Computed values

- amorphous oxide of Ga and Zn in the atomic ratio 1:5, O atom (bonded to 1 Ga and 3 Zn; 3.69 Å from the defect) at interstitial H (charge -1; as a hydroxyl; nearest metals Ga at 2.2 Å, Ga at 2.5 Å, Zn at 2.6 Å, Zn at 2.6 Å and Zn at 2.9 Å): HSE06 on r²SCAN geometries (remark: such values missed their lab check; a learned potential made the glass; it may ionize in a larger cell; metals trap two of the electrons, and in HSE06 such forms are almost never as stable as charge +1) oxygen-17 quadrupolar coupling C_Q 3.62 MHz
- TiC [Fm-3m], neutral Ti vacancy: optB86b-vdW on r²SCAN geometries (remark: not checked against measurements; the vacancy reconstructs) formation energy referenced to bulk Ti 6.28 eV
- α-cristobalite SiO2(101) surface with 4.9 single silanol groups per nm², band of the skeletal bend at C bonded to O and Ru (mixed with the skeletal bend at Ru bonded to seven C and O; the 3rd highest in wavenumber of 3 such; one mode per cell) at the reacting site after the step O-H* + RuCpEt(CO)2 → O-Ru(C5H5)(CO)2* + C2H6, cell area 1.6 nm²: r²SCAN+rVV10 (remark: such values missed their lab check in r2SCAN+rVV10; the product may have lower forms) harmonic vibrational frequency 453 cm^-1, harmonic freq. (deuterated, H → D) 452 cm^-1
- HfSiO4 [I41/amd], Ti on Hf's site next to interstitial H, charge 0, spin 1/2, about C1 symmetry, nucleus: O with 1 Si at 1.61 Å, 1 Ti at 2.09 Å and 1 Hf at 2.21 Å, 2.09 Å from the atom with the most spin: DFT-HSE06 spin-up minus spin-down p occupation in the atom's PAW sphere 0.004 electrons
- elementary step Ir(CH2CHCH2)3* → Ir(CH2CHCH2)2* + CH2CHCH2* over Ir(111) in the presence of 5.6 preadsorbed NH species per nm², surface cell area 1.61 nm²: rev-vdW-DF2 (remark: this method missed its lab check on clean surfaces' barriers; the layer has a lower arrangement that the search missed; the search may have missed a lower arrangement of the layer; any barrier to entering the layer is left out; no saddle, and the path may rise further) apparent activation energy along the proposed path, relative to the reactant in the gas phase -0.02 eV
- amorphous oxide of In and Ga in the atomic ratio 1:1, O atom (bonded to 2 In and 2 Ga; 3.01 Å from the defect) at an O vacancy (charge +2; the missing O was bonded to 2 In and 1 Ga; nearest metals In at 1.9 Å, In at 2.3 Å, Ga at 2.6 Å, Ga at 3.1 Å and In at 3.2 Å): LAK on r²SCAN geometries (remark: such values missed their lab check; a learned potential made the glass; the sign means little, as η is near 1) oxygen-17 quadrupolar coupling C_Q 2.76 MHz
- monoclinic HfO2, point defect Rh_Hf, charge 0, spin 1/2, about C1 symmetry, nucleus: Hf with 7 O at 2.04 to 2.25 Å, 3.85 Å from the atom with the most spin: DFT-HSE06 Voronoi spin population of the atom 0.004 electrons, d contribution to the site's PAW-sphere spin magnetisation 0.003 electrons
- alpha-GaN, (V_N–Ca_Ga) defect complex, charge +1, spin 1/2, about Cs symmetry, nucleus: Ga with 4 N at 1.93 to 1.99 Å, 3.04 Å from the atom with the most spin, mean of 2 alike: DFT-HSE06 (remark: rough, as it's sensitive to the k-mesh; the isotropic part lacks core polarization) ⁶⁹Ga isotropic hyperfine coupling 29.6 MHz, b(⁶⁹Ga) (axial hf term, A∥ = a + 2b) 1.71 MHz
- Al_Si at the coincidence-site-lattice interface between Si-terminated NiSi2(111) and Ti-terminated TiN(111), substitution at the most open Si site, coverage one solute per 0.88 nm², 7 and 12 surface cells matched, relative rotation 10.9°, TiN strained -2.8% and -2.8%: DFT-r2SCAN (remark: not checked against measurements; an idealized interface, with no sites tried inside the TiN) bulk-to-segregation-site energy difference for the solute, substitutional in bulk NiSi2 as reference (negative = exothermic segregation) 1.15 eV
- V_O near the m-ZrO2(001)/a-SiO2 interface, a-SiO2 side, 3.5 Å from interface 2, site with 2 Si nearest neighbors: DFT-HSE06 (remark: one site in one model; a nearby site is lower; a lower state of another sort isn't counted; includes a wider rearrangement of the stack; this method missed its lab check; includes rebonding) mass-weighted displacement ΔQ between charge states +2 and 0 19.3 amu^½ Å
- In-Ga-Zn oxide (amorphous, 5:1:6 metal atomic ratio), O atom (of a hydroxyl; neighbours In at 2.12 Å (which has 5 O), In at 2.14 Å (5 O), In at 2.63 Å (6 O); H at 0.991 Å; 0.99 Å from the defect) at interstitial H (charge +1; as a hydroxyl; nearest metals Ga at 2.6 Å, In at 2.7 Å, In at 2.8 Å, In at 2.9 Å and Zn at 3.3 Å), 1 eV broadening, energies calibrated against the measured ZnO peak: r²SCAN with half a core hole (remark: not checked against measurements; a learned potential made the glass) O K-edge XAS peak cross-section (1st of 4 peaks) 0.75 Mb, maximum cross-section σ_max of O K-edge absorption peak 2 of 4 1.38 Mb, σ_abs at the 3rd of 4 O K-edge peaks 0.46 Mb, O K-edge XAS peak cross-section (peak 4 of 4) 0.39 Mb
- SiC [F-43m, No. 216], Ni_Si substitutional defect at a 90° Shockley partial with Si core, Burgers vector 1/6⟨112⟩, line along ⟨110⟩, glide plane (111), core structure: glide set, with the double-period reconstruction, one defect per 12.3 Å of line: dielectric-dependent r²SCAN hybrid on r²SCAN geometries (remark: the same calculation in r2SCAN missed its lab check in Si) binding energy to the dislocation (positive = attractive) for a mid-gap Fermi level, charge state 0 at the core and -1 in the bulk 2.28 eV
- amorphous oxide of In and Ga in the atomic ratio 1:2, In atom (neighbours O at 2.11, 2.17, 2.23, 2.27 and 2.35 Å; H at 1.85 Å; nearest metal Ga at 3.06 Å; 1.85 Å from the defect) at interstitial H (charge -1; as H on metal; nearest metals In at 1.8 Å, In at 2.0 Å, Ga at 2.7 Å, Ga at 2.9 Å and Ga at 3.0 Å): HSE06 ΔSCF on r²SCAN geometries (remark: not checked against measurements; a learned potential made the glass; usually not the lowest form at this charge; without the cell's charged background, about 0.2 eV higher per unit of positive charge) EB(In 3d) − ⟨EB(In 3d, defect-free film)⟩ -0.38 eV
- HfZrO4 [Pc], Mg on Hf's site next to W on Hf's site, polar orthorhombic phase, Hf and Zr in alternate (001) planes, charge -1, spin 1/2, about C1 symmetry, nucleus: Mg with 6 O at 2.07 to 2.26 Å, part of the defect, 3.64 Å from the atom with the most spin: DD-PBE0 on HSE06 geometries Voronoi spin population of the atom 0.000 electrons
- PtAl [P2_13, No. 198], added Al atom, kick-out configuration on an Pt site: RPBE + defect scattering theory (remark: not checked against measurements; only the initial slope, as a whole at.% may add far less; may not be converged with the cell's size; a host atom left its site as it relaxed) dρ_0/dc (c → 0) 50.7 μΩ cm per at.%
- monoclinic ZrO2 [P21/c], Au on Zr's site, net spin 0 μB at charge +1 and 1 μB at charge 0: DFT-HSE06 (remark: one charge is never the lowest (negative U); one vibration describes it poorly; such values missed their lab check) energy of the effective phonon mode at charge +1, 1D configuration coordinate for the +1/0 transition 88 meV, Huang–Rhys factor in charge state 0, starting from the geometry of charge state +1 82, energy of the effective phonon mode at charge 0, 1D configuration coordinate for the +1/0 transition 30 meV
- gas-phase protolysis Hf(N(CH3)2)4 + CH3CH(CH3)OH → Hf(CH3CH(CH3)O)(N(CH3)2)3 + HN(CH3)2: PBE0-D3(BJ)//ωB97X-D3(BJ) (remark: the same calculation in ωB97M-V missed its lab check on transition metals' reaction enthalpies) H(products) − H(reactants) at 298 K -71.9 kJ/mol
- (001)Si/Si4O5N2 structure, O atom (bonded to 3 Si at 1.73 to 1.80 Å; 0.2 Å from the defect's centre; 2.0 Å into the amorphous Si4O5N2 from the interface) at an N vacancy (charge +1; 1.9 Å into the amorphous Si4O5N2 from the interface) in a stack: r²SCAN ΔSCF on HSE06 geometries (remark: atoms' shifts narrowly missed their lab check; one small model of the interface; atoms move off their sites) core-level shift (CLS) of O 1s from its mean binding energy inside the pristine (defect-free) amorphous Si4O5N2 1.56 eV
- Si2CN4 [Aea2, No. 41], point defect Cu_Si: r²SCAN with HSE06 band edges (remark: this method missed its lab check) highest thermodynamically stable charge state 2 e
- Zr substituting for Ni at the Σ5 (210)[001] symmetric tilt grain boundary in CsCl-type NiAl, one Zr atom per 0.37 nm² of boundary, pulled along its normal at 0 K with the lateral lattice held, 88-site bicrystal 5.7 Å across at its narrowest with boundaries 14 Å apart, strain counted from the clean bicrystal's length, tension positive: DFT-r2SCAN axial stress at an applied strain of 0% -7.4 GPa, axial stress at an applied strain of 3% -0.5 GPa, axial stress at an applied strain of 6% 4.5 GPa, axial stress at an applied strain of 9% 9.1 GPa
- diamond cubic Si [Fd-3m], interstitial Si, net spin 1 μB at charge +1 and 0 μB at charge 0, in a metastable form at charge 0: DFT-r2SCAN (remark: one charge is never the lowest (negative U); one vibration describes it poorly; from an extrapolated curve; such barriers missed their lab check, and real ones can be far lower) classical electron-capture energy barrier from the crossing of the configuration-coordinate curves, initial charge +1 0.07 eV, hole capture barrier Eb (classical, CCD, initial charge state q = 0) 0.00 eV
- clean Si0.5Ge0.5(001)-2×1 slab, band of the Si-H stretch of SiH bonded to two Ge and Si (one mode per cell) at the reacting site after the step BH3(g) → BH2* + H* (at the two atoms of one dimer (bare Si and bare Si)), cell area 2.5 nm²: rev-vdW-DF2 (remark: the product may have lower forms) harmonic vibrational frequency 2043 cm^-1
- decomposition of adsorbed Mo(NH3)(PF3)4 to adsorbed Mo(PF3)4 and NH3 over the Mo/N-terminated (001) surface of β-Mo2N: harmonic transition-state theory on rev-vdW-DF2 (remark: this method missed its lab check on barriers; the program warned about an electronic state; further bonds break past the saddle) base-10 logarithm of the per-site reverse rate constant in s⁻¹ at 300 °C and unit coverages -5.7
- AlN(10-10) with 1 ML OH atop surface Al and 1 ML H atop surface N (one per site), band of the Al-O stretch of OH bonded to Al (2 modes per cell) at the reacting site after the step O-H* + MoO2Cl2 → O-MoO2Cl* + HCl, cell area 0.9 nm²: rev-vdW-DF2 (remark: the product may have lower forms) average bond length for the stretching mode 1.746 Å